{"formula": "dissociation of adsorbed CHCCCH into adsorbed CHCCC and H on Ru(10-15)", "xc": "harmonic transition-state theory on RPBE//rev-vdW-DF2", "base-10 logarithm of the forward reaction rate constant in s⁻¹ at 200 °C": 5.7, "base-10 logarithm of the forward reaction rate constant in s⁻¹ at 300 °C": 7.1, "base-10 logarithm of the forward reaction rate constant in s⁻¹ at 400 °C": 8.1, "log10 k_b (s⁻¹ per site, unit coverages) at 300 °C": 5.9, "log10 of the reactive sticking coefficient at 300 °C": 0.0}
{"formula": "Langmuir–Hinshelwood step MoO2Cl2* + SiH3* → MoO2Cl* + SiH3Cl* on Mo(111)", "xc": "harmonic transition-state theory on optB88-vdW//rev-vdW-DF2", "remark": "the same calculation in rev-vdW-DF2 missed its lab check on barriers; only an estimate, as no saddle converged", "log10 of the forward rate constant in site⁻¹ s⁻¹ at 200 °C and unit coverages": -12.4, "log10 of the forward rate constant in site⁻¹ s⁻¹ at 300 °C and unit coverages": -7.6, "log10 of the forward rate constant in site⁻¹ s⁻¹ at 400 °C and unit coverages": -4.3, "log10 k_b (s⁻¹ per site, unit coverages) at 300 °C": 2.0}